First-principles data

1. wurtzite AlN, Zr–N complex (Zr(Al)–N(i)): DFT-HSE06 binding energy for Fermi level at the valence band maximum (positive if bound) -1.20 eV, binding energy for Fermi level in the middle of the gap (positive if bound) 1.72 eV, binding energy for Fermi level at the conduction band minimum (positive if bound) 1.66 eV, binding energy for neutral defects (positive if bound) 3.60 eV